Calculated properties

With DFT-PBEsol, we obtain for HfO2 (Pca21) an energy relative to the P21/c phase of 21.43 meV atom⁻¹.